Computed values

crystal & symmetry & system & method & remark & result \\
\hline
ReSTe & P63mc & - & PBE+D3(BJ) & without LO-TO splitting & maximum zone-center phonon frequency (no LO-TO splitting) 379 cm-1 \\
Cd2 Mg1 S2 Se1 & P3m1, No. 156 & - & DFT (PBEsol) & - & unit-cell parameter a 4.144 Å; unit cell dimension c 10.13 Å; theoretical density 4.323 g cm⁻³; ⟨d$_{NN}$⟩ 2.505 Å; minimum distance from Cd to its nearest neighbors 2.523 Å; first-shell Cd bond distance (max.) 2.631 Å \\
TiSn2PtS8 & P2/m & -0.75% uniaxial strain along [100] & PBE+D3(BJ) & - & first-shell Pt bond distance (max.) 2.399 Å; average transverse strain 0.258 % \\
Bi1 Fe2 Mn1 O6 & R3, No. 146 & - & PET-OMat-S (machine-learned potential) & not the ground state & volume 12 A^3/atom \\
In1 Se1 & - & two-dimensional structure, +2% uniaxial strain along the shortest lattice vector & hybrid DFT (HSE06) & - & ionization potential 5.8 eV \\
Bi2 I3 P3 Sb2 & Cm, No. 8 & - & DFT (PBEsol) & - & unit-cell parameter a 21.65 Å; b 3.881 Å; unit cell dimension c 7.295 Å; theoretical density 6.184 g cm⁻³; ⟨d$_{NN}$⟩ 2.706 Å; conventional unit cell angle β 95.98 ° \\
Mo4S3Se4Te & P3m1 & - & DFT (r2SCAN) & doubtful: it includes the strain energy of another functional's geometry & E$_{f}$ -0.7 eV per atom \\
ZnSiN2 & P-6m2 & - & PBE+D3(BJ) & without LO-TO splitting & maximum zone-center phonon frequency (no LO-TO splitting) 720 cm-1 \\
fluorite-type CoSi$_{2}$ & - & - & SCAN & without LO-TO splitting & maximum zone-center phonon frequency (no LO-TO splitting) 349 cm-1 \\
Mo1 N1 Ta1 & R3m, No. 160 & - & PET-OMAD-S (machine-learned potential) & - & second-order elastic constant C$_{44}$ 98.67 GPa; VRH Poisson's ratio 0.345; polycrystalline longitudinal sound velocity 5.729 km/s; shear sound speed (polycrystalline) 2.789 km/s; elastic Debye temperature θ$_{D}$ 403.2 K \\
Sr2CrVO6 & P4/mmm & - & PBEsol+U & not the ground state & theoretical band-gap energy 0.0 eV \\
Cs1 Li1 O4 S1 & P6$_{3}$, No. 173 & - & DFT (PBE) & without LO-TO splitting & maximum zone-center phonon frequency (no LO-TO splitting) 1109 cm-1 \\
Y2CoAl8 & P4/mmm & - & SevenNet-0 (machine-learned potential) & - & second-order elastic constant C$_{44}$ 31.36 GPa; VRH Poisson's ratio 0.319; polycrystalline longitudinal sound velocity 5.673 km/s; shear sound speed (polycrystalline) 2.927 km/s; elastic Debye temperature θ$_{D}$ 372.3 K \\
Cd1 Cl1 P1 Sr1 & Pmm2, No. 25 & - & PET-OMat-S (machine-learned potential) & - & minimum optical phonon frequency ω$_{min}$ at the Γ point (imaginary modes negative) 60.95 cm-1 \\
F2 Hf1 N2 Zr1 & P$\bar{4}$m2, No. 115 & +2% [110] uniaxial strain & DFT (PBE) & - & volume 12 A^3/atom \\
S4 Se3 Si2 Te1 Ti2 & - & two-dimensional structure, keeping the Sn$_{2}$Si$_{2}$S$_{4}$TeSe$_{3}$ lattice & DFT (PBE) & doubtful: a control may not isolate what it is meant to, or may not be quite as described & WF 5.4 eV \\
Cu2InGaO4 & P-3m1 & - & DFT (PBE) & - & volume 13 A^3/atom \\
Al2B2N3P & Pmm2 & - & HSE06@PBE & - & theoretical minimum direct energy gap 2.694 eV \\
C1 O1 V2 & R$\bar{3}$m, No. 166 & - & LAK & - & DOS within ~0.2 eV of E$_{F}$ 0.462 states/eV per atom; mean Fermi velocity ⟨v$_{F}$⟩ 4.279 10⁵ m/s \\
SnGeSi2O8 & Pm & - & DFT (PBE) & doubtful: it includes the strain energy of another functional's geometry & E$_{f}$ -2.0 eV per atom \\
Al1 Ga1 S6 Sc2 & R3, No. 146 & +2% [0001] uniaxial strain & PET-OMAD-S+D3(BJ) (machine-learned potential) & - & elastic strain energy 2.001 meV per atom; uniaxial stress σ (positive in tension) 1.726 GPa \\
ordered In$_{0.5}$Ga$_{1.5}$O$_{3}$ & R$\bar{3}$, No. 148 & R$\bar{3}$ ordered phase, 50% dissimilar pairs & DFT (PBEsol) & - & volume 10 A^3/atom \\
AlInGa2S6 & R3 & - & DFT (PBEsol) & - & volume 19 A^3/atom \\
Ge1 N4 Si1 Zn2 & P2$_{1}$, No. 4 & (001) biaxial strain, ε = +0.5% & DFT-LDA & - & first-shell N bond distance (max.) 2.029 Å; out-of-plane strain normal to (001) -0.353 % \\
ordered Ga$_{0.5}$Al$_{0.5}$ & Cm, No. 8 & +4.5% shear deformation between [001] and [010] & DFT (PBEsol) & - & DOS within ~0.2 eV of E$_{F}$ 0.387 states/eV per atom; elastic strain energy 2.822 meV per atom; shearing stress 0.952 GPa \\
Co1 Ge1 Pt1 Si1 & Pm, No. 6 & - & DFT (PBE) & - & average Pt-site bond length (10 nearest neighbors) 2.641 Å \\
ScGaP2O8 & P-4 & - & DFT (PBEsol) & - & E$_{f}$ -2.5 eV per atom \\
Al3 Ga3 In2 N8 & Pm, No. 6 & - & rSCAN & - & hole effective mass m$_{h}$* harmonically averaged over directions 0.674 m0 \\
SrTiZn6Ge3 & P-6 & - & BLYP & - & volume 19 A^3/atom \\
Ge1 O4 Ti1 & P$\bar{4}$2$_{1}$m, No. 113 & (001) biaxial strain, ε = -1.5% & RPBE & - & theoretical minimum direct energy gap 1.594 eV \\
Ge3 I4 P4 Zn3 & Imm2, No. 44 & - & DFT (PBE) & - & volume 27 A^3/atom \\
Li1 Mg2 & P6$_{3}$/mmc, No. 194 & -1% [0001] uniaxial strain & DFT (PBE) & - & unit-cell parameter a 3.155 Å; unit cell dimension c 14.97 Å; theoretical density 1.429 g cm⁻³; ⟨d$_{NN}$⟩ 3.043 Å; minimum distance from Li to its nearest neighbors 3.043 Å; first-shell Li bond distance (max.) 3.155 Å \\